Compound & System & Theory & Remark & Mean formation energy per adsorbate at 15.5 per nm², against N$_{2}$(g) [eV] \\
\hline
atomic nitrogen overlayer on the rhodium (100) surface & 1.16 nm² surface supercell & optB88-vdW//rev-vdW-DF2 & the surface itself rearranges; at best metastable in rev-vdW-DF2; may be far too high, as forms that rebuild the surface were set aside & 0.53 \\